Calculated properties

[rev-vdW-DF2] ZrPtS2Te2 [Pm]: cell parameter a = 6.165 Å, lattice constant b = 3.775 Å, c lattice constant = 6.170 Å, mass density = 7.005 g/cm^3, average nearest-neighbor distance ⟨d_NN⟩ = 2.564 Å, angle β between the conventional lattice vectors a and c = 90.52 deg
[MACE-MPA-0 (machine-learned potential)] HfTiGe2 [Pmma] (remark: doubtful): Hill-averaged shear modulus G_H = 29.30 GPa, VRH Young's modulus = 81.70 GPa, Hill-averaged Poisson ratio = 0.394
[rSCAN] Ge5Si7 [Cm], Va_{Ge}^{0} (site 5 of 5), 36-atom cell, Si-rich (remark: doubtful: it includes the strain energy of another functional's geometry): formation energy = 3.29 eV
[r2SCAN] alpha-PbO2-type GeO2 (100), 6.5 Å film: average nearest-neighbor distance ⟨d_NN⟩ = 1.823 Å, film thickness (nucleus to nucleus) = 6.300 Å, shortest interatomic distance d_min = 1.765 Å
[HSE06@PBE] KMgAs [P63mc], (11-20) surface, 8.9 Å film: ionisation energy = 3.09 eV
[r2SCAN+D3(BJ)] TiHf2S6 [C2/m], sheet, 2 layers: ionisation energy = 6.49 eV
[PBEsol] Na6GeSe [P-6m2], neutral Na vacancy (9-fold site), 24-atom cell: average outward displacement of the defect's nearest neighbors = -0.373 Å, largest host-atom relaxation distance = 0.608 Å
[rSCAN] beta-CuCl: calculated band-gap energy = 1.04 eV [lab value: CuCl (γ): band gap = 3.4 eV (direct)]